First-principles data

triclinic Mn4Fe3 [P1] | r²SCAN | computed electronic band gap 0.0 eV